Simulation summary

According to DFT-PBEsol, the band of the Al-N stretch of NH2 bonded to Al and Hf (one mode per cell) at the reacting site before the step N-H* + N-Hf(NH2)3* → (N)2Hf(NH2)2* + NH3 (earlier: HfCl4 binds at N-H and loses Cl as HCl, then NH3 replaces the grafted group's Cl with NH2, releasing HCl (three times)) on AlN(10-10), with one NH2 on each top Al and one H on each top N (0.9 nm² cell) (remark: another conformer than in r2SCAN+rVV10) has a harmonic vibrational frequency of 656 1/cm.

According to transition-state theory on PBEsol with r2SCAN+rVV10's prefactor, a Cr monomer on Al(110) (remark: the same calculation in r2SCAN+rVV10 missed its lab check on barriers; the adatom is metastable, as it's lower once it enters or rearranges the surface; the prefactor is assumed, and may be tenfold off) has an atomic exchange rate per path, adatom with surface atom, at 25 °C of 2.7e+08 s⁻¹, an atomic exchange rate per path, adatom with surface atom, at 100 °C of 1.8e+09 s⁻¹, an atomic exchange rate per path, adatom with surface atom, at 250 °C of 1.6e+10 s⁻¹ and an atomic exchange rate per path, adatom with surface atom, at 400 °C of 5.1e+10 s⁻¹.